DFT results

r2SCAN+U predicts that Sr6MgW4O18 [P1] has a W–O nearest-neighbor distance of 1.78 Å, a Mg–O nearest-neighbor distance of 2.00 Å and a Sr–O nearest-neighbor distance of 2.34 Å.

r2SCAN+rVV10 predicts that C8H14Cl4CuN4S2 [P-1] has a Cu–Cl nearest-neighbor distance of 2.23 Å.

r²SCAN gives Rb2SnI6O18 [R-3] an I–O nearest-neighbor distance of 1.80 Å, a Sn–O nearest-neighbor distance of 2.05 Å and a Rb–O nearest-neighbor distance of 2.97 Å.

r²SCAN gives K3Na(SeO4)2 [C2/c] a Se–O nearest-neighbor distance of 1.63 Å, a Na–O nearest-neighbor distance of 2.35 Å and a K–O nearest-neighbor distance of 2.58 Å.

r2SCAN+U predicts that CaCo3O13P3 [P21/m] has a P–O nearest-neighbor distance of 1.51 Å, a Co–O nearest-neighbor distance of 1.81 Å and a Ca–O nearest-neighbor distance of 2.37 Å.

r²SCAN gives Cs3Rh2H9 (cesium rhodium hydride) [P63/mmc] a Rh–H nearest-neighbor distance of 1.59 Å and a Cs–H nearest-neighbor distance of 3.15 Å.

r²SCAN predicts that TiCu4ZnGa2 [P4/mmm] has a Cu–Ga nearest-neighbor distance of 2.54 Å, a Cu–Zn nearest-neighbor distance of 2.54 Å and a Ti–Cu nearest-neighbor distance of 2.64 Å.

r²SCAN predicts that Y2Ni7Sn3 [Cmce] has a closest Ni–Ni contact distance of 2.35 Å, a Ni–Sn nearest-neighbor distance of 2.52 Å and an Y–Ni nearest-neighbor distance of 2.89 Å.

r²SCAN predicts that Ca2AgGe (calcium silver germanide) [P4/mmm] has a Ca–Ge nearest-neighbor distance of 3.12 Å and a Ca–Ag nearest-neighbor distance of 3.20 Å.

r²SCAN predicts that MgIn4SnS8 (magnesium indium tin sulfide) [R3m] has a Mg–S nearest-neighbor distance of 2.47 Å, an In–S nearest-neighbor distance of 2.49 Å and a Sn–S nearest-neighbor distance of 2.76 Å.

r²SCAN predicts that ZrRhGa4 [Cmcm] has a Rh–Ga nearest-neighbor distance of 2.41 Å, a closest Ga–Ga contact distance of 2.67 Å and a Zr–Ga nearest-neighbor distance of 2.72 Å.

r²SCAN gives Cs2NaIrF6 (cesium sodium iridium fluoride) [R-3m] an Ir–F nearest-neighbor distance of 2.02 Å, a Na–F nearest-neighbor distance of 2.22 Å and a Cs–F nearest-neighbor distance of 3.13 Å.

r²SCAN predicts that CaAu3Ga2 intermetallic [C2/m] has an Au–Ga nearest-neighbor distance of 2.50 Å, a Ca–Au nearest-neighbor distance of 3.14 Å and a Ca–Ga nearest-neighbor distance of 3.18 Å.

r²SCAN gives Ca2AlRuO6 (calcium aluminum ruthenium oxide) [C2/m] an Al–O nearest-neighbor distance of 1.89 Å, a Ru–O nearest-neighbor distance of 1.94 Å and a Ca–O nearest-neighbor distance of 2.31 Å.

r²SCAN gives BaMg2Ge2 (barium magnesium germanide) [P4/nmm] a Mg–Ge nearest-neighbor distance of 2.69 Å and a Ba–Mg nearest-neighbor distance of 3.56 Å.

r²SCAN predicts that Rb2RuF8 (rubidium ruthenium fluoride) [C2/m] has a Ru–F nearest-neighbor distance of 1.86 Å, a closest F–F contact distance of 1.98 Å and a Rb–F nearest-neighbor distance of 2.74 Å.